Formula, Space group, Case, Functional, Defect formation energy [eV]
KInW2O8, P-3m1, "neutral K(i) center, 36-atom cell, from the pure elements", DFT (PBEsol), -0.27